First-principles data

ordered GaTe0.75Se0.25 (space group P3m1), neutral Ga_{Te} center (site 2 of 3), periodic cell with 32 atoms by LDA (remark: doubtful: the moment doesn't fit the electron count, so bands are partly filled on this k-mesh) → net spin moment of the cell 0.556 μB, largest spin moment on one atom 0.100 μB
zincblende zinc selenide, neutral V_{Zn} center, periodic cell with 32 atoms by GGA-PBE (remark: doubtful: the moment doesn't fit the electron count, so bands are partly filled on this k-mesh) → net spin moment of the cell 0.871 μB, largest spin moment on one atom 0.083 μB
SnGe2N4 (space group R3m), Ga_{Ge} center (4-fold site), substituted fraction x = 1/8 by GGA-PBEsol → net spin moment of the cell 0.999 μB, largest spin moment on one atom 0.076 μB
InGa2P3 (space group P63mc), neutral Ga_{P} center (next to 4 Ga), periodic cell with 36 atoms by GGA-PBEsol (remark: doubtful) → net spin moment of the cell 0.130 μB, largest spin moment on one atom 0.010 μB
In4AlGaP4As2 (space group P2), Si_{As} center, substituted fraction x = 1/4 by GGA-PBEsol (remark: doubtful) → net spin moment of the cell 0.321 μB, largest spin moment on one atom 0.053 μB
Pb6S5Se (space group P-3m1), Cu_{Pb} center (site 3 of 3), doped with 5.56% copper by GGA-PBE (remark: doubtful) → net spin moment of the cell 0.158 μB, largest spin moment on one atom 0.025 μB
Ga2S2Te (space group I41md), Zn_{Ga} center, substituted fraction x = 1/12 by vdW-DF-C09 (remark: doubtful) → net spin moment of the cell 0.000 μB, largest spin moment on one atom 0.000 μB
ε-iron monosilicide, neutral V_{Fe} center, periodic cell with 32 atoms by LDA (remark: doubtful: the moment doesn't fit the electron count, so bands are partly filled on this k-mesh) → net spin moment of the cell 1.816 μB, largest spin moment on one atom 0.428 μB